LiRhS2 (P-3m1, No. 164)
functional: rev-vdW-DF2
Voigt–Reuss–Hill shear modulus: 41.21 GPa
Hill-averaged Young's modulus: 104.5 GPa
elastic stiffness c11: 170.5 GPa
elastic stiffness c12: 60.93 GPa
elastic stiffness c13: 42.40 GPa
elastic stiffness c33: 87.76 GPa